Simulation summary

The neutral Ge self-interstitial in GaSiGe$_{2}$ (No. 1) (32-atom cell) was studied in DFT-LDA, where its maximum atomic displacement in the host lattice equals 1.775 Å. The (010) facet of ReSb$_{4}$ (No. 2) (6.5 Å film) was studied in DFT (PBEsol), where its γ$_{surf}$ equals 0.6 J m⁻². Within DFT (PBEsol), Sn$_{2}$Pb$_{2}$SeS$_{3}$ (No. 139) is found to have a calculated electronic band gap of 0.0 eV. Within DFT (PBEsol), a neutral vacant C site in 3C-SiC (54-atom cell) is found to have an average outward relaxation of the first-neighbor shell around the defect of 0.023 Å and a maximum atomic displacement in the host lattice of 0.023 Å.